Computed values

[RPBE] orthorhombic NiTbGe3(131) slab (Cmmm, No. 65): RPBE-calculated carbon adsorption energy ΔE_C* = 3.17 eV
[r2SCAN meta-GGA] cubic Y2Pb2O7 (Fd-3m, No. 227): net magnetic moment μ = 0.00 Bohr magnetons per atom
[r2SCAN meta-GGA] orthorhombic Al5As3Se3 (Pmm2, No. 25), neutral Se vacancy: net magnetic moment of the vacancy supercell relative to the pristine supercell = 0.00 Bohr magnetons
[r2SCAN+rVV10] tetragonal SnBeCu2Te4 (I-4, No. 82), neutral Te vacancy: net magnetic moment of the vacancy supercell relative to the pristine supercell = 0.00 Bohr magnetons
[HSE06 hybrid DFT] Sc3BO6 (Cmc21): computed direct band gap = 5.63 eV
[a fit to the RPA's screening (on r2SCAN's bands)] orthorhombic BiAsSe3 (Pnma, No. 62): inverse screening length = 1.18 Å⁻¹
[r2SCAN meta-GGA] monoclinic Ga5Ag2Mg4(10-4) slab (P2/m, No. 10): work function Φ = 4.17 eV
[r2SCAN+rVV10] orthorhombic C2O2N2Br2 (P212121, No. 19): bulk modulus = 11 GPa
[r2SCAN meta-GGA] WSiO5 (C2/c): mass per unit volume = 5.51 g cm⁻³, energy above the lowest-energy combination of other phases = 62 meV atom⁻¹, cohesive energy per atom = 6.39 eV per atom
[r2SCAN+rVV10] monoclinic Zn2MgSe3 (Cc, No. 9): computed direct band gap = 2.29 eV
[HSE06 with spin-orbit coupling] trigonal Bi2Se (P-3m1, No. 164): computed electronic band gap = 0.00 eV
[HSE06 with spin-orbit coupling where it matters, at 300 K] CuIn2AsTe2 (I-4m2): m*_DOS,h (HSE06) = 0.36 mₑ